Calculated properties

1. HfTcH in P4/mmm: PBEsol net spin moment 0.0 μ_B/atom
2. RbAs4O6Br in No. 160: r2SCAN+rVV10 volume per atom 19 Å^3/atom